First-principles data

crystal	system	theory	remark	quadrupole coupling C_Q of ¹⁷O [MHz]
amorphous phase of In-Ga-Zn-O with 3:1:2 cation stoichiometry	O atom (bonded to 3 In and 1 Ga at 1.89 to 2.37 Å), melt-quench model no. 7, without defects	r2SCAN with semicore states	such values missed their lab check; a learned potential made the glass	4.64
amorphous In-Ga-Zn oxide (In:Ga:Zn = 1:4:1)	O atom (bonded to 3 Ga at 1.83 to 2.16 Å), defect-free, quenched sample 1	LAK on r2SCAN geometries	such values missed their lab check; a learned potential made the glass	-4.29